DFT results

| Formula | System | Theory | Remark | Zn 1s binding energy shift without final-state effects, relative to the Zn average in the defect-free film [eV] | Initial-state ΔBE(Zn 1s) vs. the same atom without the defect [eV] |
|---|---|---|---|---|---|
| amorphous InGaZnO₄ (a-InGaZnO₄) | Zn atom (with a share of the trapped electrons; neighbours O at 2.02, 2.02 and 2.03 Å; nearest metal In at 2.50 Å; 5.41 Å from the defect) at an O vacancy holding one H (charge -1; as H on metal; the missing O was bonded to 1 In and 3 Zn; nearest metals Zn at 1.7 Å, Zn at 1.9 Å, Zn at 2.6 Å, In at 3.1 Å and Ga at 3.3 Å) | DFT (r2SCAN) | not checked against measurements; a learned potential made the glass; metals trap two of the electrons, and in HSE06 such forms are almost never as stable as charge +1; without the cell's charged background, about 0.2 eV higher per unit of positive charge; with the core hole its sign may differ | 0.83 | 0.33 |